We ran r2SCAN+rVV10 on BaNa₄As₂ (R3̄m, #166) and found that its volume per atom is 27 A^3/atom.
When AlCdAsS (R3m, #160) is calculated with r2SCAN+rVV10, the volume per atom is 24 A^3/atom.